Q: What does r²SCAN+U give for La3YFe4O12 (Pm)?
A: The Fe 3d orbital occupancy per atom is 5.7, the barycentre of the filled part of the Fe 3d band referenced to the valence band edge E$_v$ is -5.48 eV, the O 2p orbital occupancy per atom is 5.0 and the barycentre of the filled part of the O 2p band referenced to the valence band edge E$_v$ is -2.45 eV.

Q: What does r²SCAN+U give for SrAgCu2F8 (I-4)?
A: The Ag 4d orbital occupancy per atom is 9.3, the barycentre of the filled part of the Ag 4d band referenced to the valence band edge E$_v$ is -2.01 eV, the Cu 3d orbital occupancy per atom is 9.1, the barycentre of the filled part of the Cu 3d band referenced to the valence band edge E$_v$ is -2.87 eV, the F 2p orbital occupancy per atom is 5.7 and the barycentre of the filled part of the F 2p band referenced to the valence band edge E$_v$ is -2.56 eV.

Q: What does DFT (r2SCAN) give for rhombohedral Ag$_3$ZnCr$_8$Se$_{16}$ (R3m, No. 160)?
A: The Se 4p orbital occupancy per atom is 4.6 and the centroid of the occupied Se 4p PDOS (E$_F$ = 0) is -2.82 eV.

Task: estimate the r²SCAN+rVV10 result for orthorhombic KSO$_2$Br (Pmmn, No. 59).
Answer: K 3p orbital occupancy per atom 6.0, barycentre of the filled part of the K 3p band referenced to the valence band edge E$_v$ -12.39 eV, S 3p orbital occupancy per atom 2.3, barycentre of the filled part of the S 3p band referenced to the valence band edge E$_v$ -6.09 eV, Br 4p orbital occupancy per atom 5.5 and barycentre of the filled part of the Br 4p band referenced to the valence band edge E$_v$ -1.53 eV

Q: What does DFT (r2SCAN) give for monoclinic La$_3$Mg$_7$Ge$_4$ (C2/m, No. 12)?
A: The Ge 4p orbital occupancy per atom is 3.8 and the centroid of the occupied Ge 4p PDOS (E$_F$ = 0) is -2.59 eV.

Q: What does DFT (r2SCAN) give for orthorhombic Ca$_3$BCNCl$_2$ (Pnma, No. 62)?
A: The Cl 3p orbital occupancy per atom is 5.8 and the barycentre of the filled part of the Cl 3p band referenced to the valence band edge E$_v$ is -4.72 eV.

Q: What does r²SCAN+rVV10 give for tetragonal Cs$_2$GeCl$_5$F (I4mm, No. 107)?
A: The Cl 3p orbital occupancy per atom is 5.5, the barycentre of the filled part of the Cl 3p band referenced to the valence band edge E$_v$ is -1.34 eV, the F 2p orbital occupancy per atom is 5.6 and the barycentre of the filled part of the F 2p band referenced to the valence band edge E$_v$ is -3.17 eV.

Task: estimate the DFT (r2SCAN) result for CaRhRuO6 (P-31c).
Answer: Rh 4d orbital occupancy per atom 6.8, barycentre of the filled part of the Rh 4d band referenced to the valence band edge E$_v$ -3.90 eV, Ru 4d orbital occupancy per atom 5.5, barycentre of the filled part of the Ru 4d band referenced to the valence band edge E$_v$ -4.67 eV, O 2p orbital occupancy per atom 4.8 and barycentre of the filled part of the O 2p band referenced to the valence band edge E$_v$ -3.59 eV

Task: estimate the DFT (r2SCAN) result for Ca2IrN2 (I4/mmm).
Answer: Ir 5d orbital occupancy per atom 7.4, centroid of the occupied Ir 5d PDOS (E$_F$ = 0) -3.41 eV, N 2p orbital occupancy per atom 4.4 and centroid of the occupied N 2p PDOS (E$_F$ = 0) -3.78 eV

Q: What does DFT (r2SCAN) give for orthorhombic YMg$_4$Ni (Pmma, No. 51)?
A: The Y 4d orbital occupancy per atom is 2.6, the centroid of the occupied Y 4d PDOS (E$_F$ = 0) is -1.35 eV, the Ni 3d orbital occupancy per atom is 9.1 and the centroid of the occupied Ni 3d PDOS (E$_F$ = 0) is -1.65 eV.

Task: estimate the DFT (r2SCAN) result for rhombohedral GdNiAl$_4$Ge$_2$ (R$\bar{3}$m, No. 166).
Answer: Gd 5d orbital occupancy per atom 2.0, centroid of the occupied Gd 5d PDOS (E$_F$ = 0) -2.78 eV, Gd 4f orbital occupancy per atom 7.1, centroid of the occupied Gd 4f PDOS (E$_F$ = 0) -5.50 eV, Ni 3d orbital occupancy per atom 8.9 and centroid of the occupied Ni 3d PDOS (E$_F$ = 0) -2.46 eV

Task: estimate the DFT (r2SCAN) result for tetragonal PtAlCrO$_6$ (P4$_2$nm, No. 102).
Answer: Pt 5d orbital occupancy per atom 7.4, centroid of the occupied Pt 5d PDOS (E$_F$ = 0) -4.47 eV, Al 3p orbital occupancy per atom 0.6, centroid of the occupied Al 3p PDOS (E$_F$ = 0) -5.16 eV, Cr 3d orbital occupancy per atom 3.9 and centroid of the occupied Cr 3d PDOS (E$_F$ = 0) -3.41 eV